DFT results

compound & symmetry & system & method & net spin on the atom (in its Voronoi cell) [electrons] \\
\hline
4H-carborundum & P6_3mc, no. 186 & Rh atom occupying a Si lattice site, 4H polytype, charge 0, spin 1/2, on the hexagonal site of Si, about Cs symmetry, nucleus: Si with 4 C at 1.87 to 1.89 Å, 3.12 Å from the atom with the most spin, mean of 2 alike & r2SCAN on HSE06 geometries & 0.022 \\
monoclinic hafnium(IV) oxide & - & Pd atom occupying a Hf lattice site, charge +1, spin 1/2, about C1 symmetry, nucleus: Hf with 7 O at 2.04 to 2.32 Å, 2.32 Å from the atom with the most spin & DD-PBE0 on HSE06 geometries & -0.010 \\